Simulation summary

MEAM (force field) run on V3Co7 in C2/m finished: volume = 11.3 Å³/atom
r²SCAN+rVV10 run on SnGe6 in Imm2, aluminum incorporated on the germanium sublattice (Al_Ge) (site 2 of 7), 1 in 24 (remark: doubtful: it includes the strain energy of another functional's geometry) finished: substitution energy = 0.16 eV